We ran rigid-ion Morse (force field) on Ba2ZrTiO6 (Fm-3m) (-2% biaxial strain in the (001) plane) and found that its volume is 13.4 Å³ per atom.